Simulation summary

r2SCAN with spin–orbit coupling run on intermetallic Sr2Sn [Pnma, #62], conduction-band electrons (remark: The undoped crystal's own electrons and holes change the coefficient by 10 μV/K or more up to 10¹⁸ per cm³ at 600 K and up to 10¹⁹ at 900 K, and the second set's often at heavier doping and lower temperature too. Those values hang on the gap, and on giving electrons and holes the same relaxation time. r2SCAN usually makes a gap too narrow. HSE06 gives these bands a gap of 0.57 eV) finished: S at carrier concentration 1e+18 cm⁻³ and T = 600 K = -436 uV/K, S at carrier concentration 1e+19 cm⁻³ and T = 600 K = -286 uV/K, S at carrier concentration 1e+20 cm⁻³ and T = 600 K = -155 uV/K, S at carrier concentration 1e+21 cm⁻³ and T = 600 K = -71 uV/K
r2SCAN+U and HSE06 run on SrNi(SeO4)2 [R-3, #148] finished: maximum polar-mode LO frequency ω_LO = 914 cm⁻¹
r2SCAN run on BaGeO3 [P212121], O 1s core level, reference: IrO2, in space group 136 finished: E_B referred to the valence-band maximum (VBM) = 528.24 eV, XPS binding energy shift = -1.76 eV, initial-state contribution to the core-level shift = -3.78 eV, screening correction to the initial-state core-level shift = 2.02 eV
HSE06 with spin–orbit coupling run on augelite Al2(PO4)(OH)3, valence-band holes finished: S at carrier concentration 1e+18 cm⁻³ and T = 600 K = 782 uV/K, S at carrier concentration 1e+19 cm⁻³ and T = 600 K = 584 uV/K, S at carrier concentration 1e+20 cm⁻³ and T = 600 K = 386 uV/K, S at carrier concentration 1e+21 cm⁻³ and T = 600 K = 190 uV/K
r2SCAN+rVV10 run on Mg2In2SeS4 [P-3m1, #164] finished: S c-axis RMS displacement at 298 K = 0.114 Å, u_rms,⊥c(S, 298 K) = 0.110 Å
r2SCAN run on barium thulium zinc oxide (BaTm2ZnO5) [Pnma, #62] finished: low-frequency dielectric constant = 18.1 [expt.: static permittivity 16.1 (at 9.9 GHz)]
r2SCAN run on NiSi2P3 [Imm2, #44] finished: formation energy from the elements = -0.32 eV/atom
r2SCAN run on dysprosium orthogallate (DyGaO3) [Pnma, #62] finished: average frequency weighted by the Dy partial VDOS = 138 cm⁻¹, average frequency weighted by the Ga partial VDOS = 242 cm⁻¹, average frequency weighted by the O partial VDOS = 439 cm⁻¹